Computed values

H-terminated Si(111) with one H per top-layer Si atom, etch step (*Si)GeH2F + HF(g) → *SiH + GeH2F2(g) (HF breaking the last Ge-Si back bond), surface area of 1.15 nm² per cell by ωB97M-V//r2SCAN+rVV10 (remark: r2SCAN+rVV10 missed its lab check on barriers) -> activation energy Ea, referenced to the adsorbed state 2.01 eV, energy of the TS referenced to the separated reactants 1.61 eV, energy barrier of the back reaction from the adsorbed products 1.93 eV
wz-CoO(0001) with 5.7 bridging OH nm⁻², as a model of the native oxide on cobalt, reaction MoCl5 → MoCl4* + Cl* at a full inhibitor layer of acetylacetone (enol) (bound by Hacac + OH* → C5H7O2* + H2O; 2.8 per nm²), less one molecule per cell,, A = 1.40 nm² per cell by optB88-vdW//r2SCAN+rVV10 (remark: not checked against measurements; its electronic state is in doubt; this method nearly closes the oxide's gap) -> activation energy Ea referenced to the adsorbed state 0.99 eV
Si0.5Ge0.5(100)(2×1) with two H per dimer (one on each atom), etch step (*Si)GeH3 → *SiH + GeH2(g) (GeH2 leaving; once the site has reacted with 2 H2), site: Ge, initial bonds (Å): H 1.53, H 1.53, H 1.54, Si 2.39, bonds broken: 1.53 and 2.39 Å, cell area: 1.22 nm² by rev-vdW-DF2//r2SCAN+rVV10 (remark: r2SCAN+rVV10 missed its lab check on barriers; a lower path may exist; one random arrangement of the alloy; the products lie above the transition state; the saddle covers only part of the step) -> activation energy 1.17 eV, overall energy barrier (largest increase from any state to a subsequent one, including desorption) 1.87 eV
bare Mo(110), reaction toluidine → C7H8N* + H* (by C-H scission; toluidine = p-toluidine), 1.12 nm² cell by optB88-vdW//r2SCAN+rVV10 (remark: r2SCAN+rVV10 missed its lab check on barriers) -> activation energy Ea referenced to the adsorbed state 0.59 eV, transition-state energy referenced to the reactants at infinite separation -2.43 eV
Si(001)-(2×1) with H on the surrounding sites and one C atom in the nearest non-bonded equivalent top-layer site, reaction Cl* + H* → HCl(g) (recombinative desorption) at neighbouring atoms of two dimers in one row (Si-Cl and Si-H), A = 2.36 nm² per surface cell by RPBE//r2SCAN+rVV10 (remark: r2SCAN+rVV10 missed its lab check on barriers; a lower path may exist) -> activation energy 2.72 eV, reverse barrier height with respect to the products in their adsorbed state -0.12 eV, overall energy barrier including desorption (largest rise from any state to a later one) 2.84 eV
a-SiO2 with a surface OH coverage of 4.1 per nm², reaction C4H11O3Si* + H* → Si(nBu)(OH)3 at a full inhibitor layer of butyltrihydroxysilane (bound by Si(nBu)(OH)3 + H* → SiC4H11O2* + H2O; 2.8 per nm²), A = 1.45 nm² per cell by r2SCAN+rVV10 (remark: this method missed its lab check on layers' densities and losses; a higher saddle may lie on the way; one patch of a glass that a learned potential made; the saddle covers only part of the step; the slab has a lower form) -> activation barrier 1.84 eV
AlN(0001), with NH2 on three in four of the top Al atoms and NH3 on the rest, carrying the product of Ru(tmm)(CO)3 → Ru(tmm)(CO)2* + CO, reaction Ru(tmm)(CO)2* + H2 → RuH(CO)2(tmm·H)* (and then RuC6H8O2 leaves to the gas), A = 1.00 nm² per cell by rev-vdW-DF2//r2SCAN+rVV10 (remark: not checked against measurements; the polar slab has an unscreened field; the precursor's own reaction is doubtful; the saddle may be that of another motion) -> activation energy Ea referenced to the adsorbed state 0.78 eV, transition-state energy referenced to the reactants at infinite separation 0.69 eV
a-Al2O3 with a surface OH coverage of 7.2 per nm², reaction O-H* + Mo(NtBu)2(NMe2)2 → O-Mo(NtBu)2(NMe2)* + HNMe2 (Mo(NtBu)2(NMe2)2 = bis(tert-butylimido)bis(dimethylamido)molybdenum) at a full inhibitor layer of butylphosphonic acid (bound by BuPO3H2 + OH* → PC4H10O3* + H2O; 5.4 per nm²), A = 1.11 nm² per cell by HSE06-D3(BJ)//r2SCAN+rVV10 (remark: not checked against measurements; crowded by its periodic images; from a constrained structure, not a true saddle; one patch of a glass that a learned potential made; the reference layer relaxed to a lower form; the slab has a lower form) -> activation energy Ea referenced to the adsorbed state 18.43 eV
bare β-Si3N4(0001), etch step *NH2 + *NH → *N + NH3(g) (NH3 forming from NH2 and a neighbouring NH; once the site has reacted with 3 HF), 1.50 nm² cell by r2SCAN+rVV10 (remark: not checked against measurements; the initial surface may have a lower form; the surface is metastable, as it has a lower form) -> activation energy 1.05 eV, energy barrier of the back reaction from the adsorbed products 1.27 eV, overall barrier including desorption (largest rise from any state to a later one) 2.47 eV
hydroxylated monoclinic HfO2(-111), with 2.3 terminal OH and 2.3 bridging OH per nm², reaction O-Hf(OMe)3* + H2O → O-Hf(OH)(OMe)2* + MeOH (co-reactant's ligand exchange; following O-H* + Hf(OMe)4 → O-Hf(OMe)3* + MeOH; the grafted Hf is bonded to two O of the surface), 1.31 nm² cell by r2SCAN+rVV10 (remark: this method missed its lab check on barriers; the barrier may be largely the molecule's release from another site) -> Ea (relative to the adsorbed state) 1.09 eV, apparent barrier referenced to separated reactants -0.27 eV, reverse barrier height with respect to the products in their adsorbed state 0.31 eV, overall energy barrier including desorption (largest rise from any state to a later one) 1.49 eV
amorphous Si40O40N18C10H14 cell representing SiOCN with 11 at.% H, reaction Si-N + HCl → Si-Cl + H-N of one molecule with one Si-N bond, at the bond with the most stable TS found by rev-vdW-DF2 on r2SCAN+rVV10 geometries (remark: barely checked against measurements; the glass is a bond-switching model; probably about 0.2 eV too low, to judge by coupled cluster on molecules; the attacked bond doesn't fully break) -> activation energy relative to the molecule's lowest-energy state next to the bond 0.09 eV
bare tetragonal SrTiO3(001), SrO-ended, etch step SF4(g) → F (on 2 Sr) + F (on 3 Sr and 1 Ti) + SF2 (on 2 O and 2 Sr) (SF4 breaking its S-F bond), 1.21 nm² cell by HSE06-D3(BJ)//r2SCAN+rVV10 (remark: not checked against measurements; the path starts from an adduct; the saddle covers only a later part of the step) -> ETS − EIS 0.05 eV, energy of the TS referenced to the separated reactants -2.66 eV
Br-terminated Ge(100)-(2×1) (one Br per dimer atom), etch step (*Ge)2GeBr2 + HF(g) → (*Ge)GeBr2F + *GeH (HF breaking the Ge-Ge back bond; once the site has reacted with 1 Br2), simulation cell of 1.28 nm² by HSE06-D3(BJ)//r2SCAN+rVV10 (remark: r2SCAN+rVV10 missed its lab check on barriers; a barrierless path may exist; a higher saddle may lie on the way; includes the strain of a crowded layer; other bonds change too; the saddle covers only a later part of the step) -> forward barrier from the adsorbed state 1.11 eV, ΔE‡ measured from the separated reactants 0.97 eV, overall activation energy (maximum energy increase from any state to any subsequent state) 1.11 eV
amorphous MoO3 surface bearing 4.1 OH groups per square nanometer, a model of the native oxide on Mo metal, reaction O-H* + Mo(cht)(CO)3 → O-Mo(CO)3(cht·H)* (Mo(cht)(CO)3 = tricarbonyl(cycloheptatriene)molybdenum), A = 1.46 nm² per cell by rev-vdW-DF2//r2SCAN+rVV10 (remark: r2SCAN+rVV10 missed its lab check on barriers; an electron probably moves on adsorption; its electronic state is in doubt; one patch of a glass that a learned potential made) -> activation energy Ea referenced to the adsorbed state 2.06 eV
amorphous Si2N2O, reaction Si-O + HF → Si-F + H-O of one molecule with one Si-O bond, at the bond with the lowest transition state found by r2SCAN on r2SCAN+rVV10 geometries (remark: barely checked against measurements; a learned potential made the glass; probably about 0.2 eV too low, to judge by coupled cluster on molecules; the molecule may have easier ways to react; the attacked bond doesn't fully break) -> activation energy relative to the molecule's lowest-energy state next to the bond 0.62 eV
(0001) LaF3, ligand transfer F* + SiCl4 → Cl* + SiFCl3, which hands Cl to a top La atom (originally bonded to 9 F; already with 2 Cl in place of as many F), surface area of 1.33 nm² per cell by rev-vdW-DF2//r2SCAN+rVV10 (remark: r2SCAN+rVV10 missed its lab check on barriers; a higher saddle may lie on the way; other bonds change too) -> activation energy Ea, referenced to the adsorbed state 0.70 eV, energy of the TS referenced to the separated reactants 0.19 eV, energy barrier of the back reaction from the adsorbed products 1.19 eV, overall barrier including desorption (largest rise from any state to a later one) 0.70 eV